First-principles data

| compound | symmetry | case | functional | remark | result | lab value |
|---|---|---|---|---|---|---|
| Al2TeS4 | C2/m | - | rMS-RPBEl | - | hole effective mass (harmonic mean over directions) 1.039 m₀ | - |
| SnAsS3 | C2/m | - | r²SCAN+rVV10 | - | hole effective mass (harmonic mean over directions) 0.665 m₀; median optical transition energy 4.105 eV | - |
| MnNiCl$_{6}$ | P$\bar{3}$1m, no. 162 | - | rev-vdW-DF2 | - | hole effective mass (harmonic mean over directions) 1.643 m₀; maximum local spin moment 2.745 Bohr magnetons | - |
| Sn$_{2}$HfSe$_{5}$S | Cm, no. 8 | - | r²SCAN+D3(BJ) | doubtful | hole effective mass (harmonic mean over directions) 0.385 m₀ | - |
| SiC | P3m1, no. 156 | uniaxially strained by -2% along [1$\bar{1}$00] | EV93 | - | hole effective mass (harmonic mean over directions) 0.638 m₀; median optical transition energy 7.653 eV | unstrained SiC (phase not stated): hole mass = 1 m_e |
| Ga3Se2S | P3m1 | +0.75% biaxial strain in the (0001) plane | r²SCAN+D3(BJ) | - | hole effective mass (harmonic mean over directions) 0.349 m₀; E$_{strain}$ 0.960 meV per atom; ⟨σ$_{∥}$⟩ (tension positive) 0.973 GPa | - |
| Mg$_{4}$HfTiO$_{8}$ | P$\bar{1}$, no. 2 | - | r2SCAN meta-GGA | - | hole effective mass (harmonic mean over directions) 0.931 m₀ | - |
| LiSc$_{2}$BiO$_{6}$ | R3, no. 146 | -0.75% (0001) biaxial strain | r²SCAN+rVV10+SOC | doubtful | hole effective mass (harmonic mean over directions) 1.896 m₀ | - |
| ScAgCr$_{2}$O$_{8}$ | I$\bar{4}$m2, no. 119 | under 4 GPa | GGA-PBEsol | - | hole effective mass (harmonic mean over directions) 1.864 m₀ | - |
| CaMg2S3 | C2/m | - | WC | - | hole effective mass (harmonic mean over directions) 0.564 m₀ | - |
| C$_{6}$H$_{5}$BrN$_{2}$ | P$\bar{1}$, no. 2 | - | EV93 | doubtful | hole effective mass (harmonic mean over directions) 4.715 m₀ | - |
| AgGeSeF | P4/nmm, no. 129 | - | r2SCAN meta-GGA | - | hole effective mass (harmonic mean over directions) 0.420 m₀ | - |
| C$_{14}$H$_{18}$Br$_{2}$N$_{2}$Pd | P$\bar{1}$, no. 2 | - | GLLB-SC | doubtful | hole effective mass (harmonic mean over directions) 5.494 m₀ | - |
| Xe | Im$\bar{3}$m, no. 229 | [001]–[110] shear strain: +2.4% | rVV10 | doubtful | hole effective mass (harmonic mean over directions) 1.183 m₀ | - |
| LiKPb$_{2}$Cl$_{6}$ | R3, no. 146 | - | MS1 | - | hole effective mass (harmonic mean over directions) 0.873 m₀ | - |
| NaScAg$_{2}$Cl$_{6}$ | R3, no. 146 | - | GGA-PBEsol | doubtful: two programs disagree under PBEsol | hole effective mass (harmonic mean over directions) 2.160 m₀ | - |
| Pb$_{5}$CdSe$_{3}$Te$_{3}$ | P3m1, no. 156 | - | GLLB-SC | - | hole effective mass (harmonic mean over directions) 0.242 m₀ | - |
| KAlSiO$_{4}$ | I$\bar{4}$, no. 82 | -0.5% (001) biaxial strain | r2SCAN meta-GGA | - | hole effective mass (harmonic mean over directions) 2.442 m₀; median optical transition energy 13.80 eV; E$_{strain}$ 0.352 meV per atom; ⟨σ$_{∥}$⟩ (tension positive) -0.520 GPa | - |
| ZrP$_{2}$O$_{6}$H$_{2}$ | P$\bar{3}$m1, no. 164 | (0001) biaxial strain, ε$_{∥}$ = +1.6%, ε$_{⊥}$ = 0 | DFT-LDA | doubtful | hole effective mass (harmonic mean over directions) 1.955 m₀ | - |
| SnTeSe$_{4}$ | C2/m, no. 12 | - | r²SCAN+D3(BJ) | - | hole effective mass (harmonic mean over directions) 0.421 m₀; Hill-averaged shear modulus G$_{H}$ 17.31 GPa; Hill Young's modulus E$_{H}$ 43.73 GPa; ν$_{VRH}$ 0.263 | - |
| Pb$_{2}$LaNbO$_{6}$ | C2/m, no. 12 | - | vdW-DF2 | - | hole effective mass (harmonic mean over directions) 0.978 m₀ | - |
| YSc$_{2}$InN$_{4}$ | Cm, no. 8 | - | GGA-PBEsol | - | hole effective mass (harmonic mean over directions) 0.616 m₀; Hill-averaged shear modulus G$_{H}$ 117.0 GPa; Hill Young's modulus E$_{H}$ 290.5 GPa; ν$_{VRH}$ 0.241; v$_{L}$ (polycrystal) 7.638 km/s | - |
| CaOF | C2/m, no. 12 | - | mBEEF | doubtful | hole effective mass (harmonic mean over directions) 7.675 m₀ | - |
| InGa$_{4}$AlN$_{6}$ | P3, no. 143 | - | r2SCAN meta-GGA | - | hole effective mass (harmonic mean over directions) 0.464 m₀; median optical transition energy 7.925 eV | - |
| Mg$_{4}$CdS$_{3}$Se$_{2}$ | R3m, no. 160 | - | GGA-PBEsol | - | hole effective mass (harmonic mean over directions) 0.505 m₀ | - |
| KGaC$_{2}$O$_{6}$ | R$\bar{3}$, no. 148 | - | WC | doubtful | hole effective mass (harmonic mean over directions) 4.477 m₀ | - |
| C$_{9}$H$_{4}$Cl$_{3}$IO | P$\bar{1}$, no. 2 | under 6 GPa | r²SCAN+D3(BJ) | - | hole effective mass (harmonic mean over directions) 1.979 m₀ | - |
| Ga2Al2PAs3 | P3m1 | - | GGA-PBEsol | - | hole effective mass (harmonic mean over directions) 0.192 m₀ | - |
| C$_{7}$H$_{6}$N$_{4}$O | P$\bar{1}$, no. 2 | - | rVV10 | doubtful | hole effective mass (harmonic mean over directions) 4.353 m₀ | - |
| Cs$_{2}$PuCl$_{6}$ | P$\bar{3}$m1, no. 164 | - | HSE06 hybrid DFT | - | hole effective mass (harmonic mean over directions) 2.840 m₀; maximum local spin moment 3.982 Bohr magnetons | - |
| TlH$_{2}$N | P2$_{1}$/m, no. 11 | +1% (001) biaxial strain | r²SCAN-L | doubtful: a label or description may not fit the structure that was computed | hole effective mass (harmonic mean over directions) 0.837 m₀ | - |
| alpha-SnSe | Pnma | +6.75% shear strain between [100] and [001] | MS2 | - | hole effective mass (harmonic mean over directions) 0.296 m₀ | unstrained SnSe (orthorhombic, distorted NaCl, Pnma): hole mass = 0.15 m_e |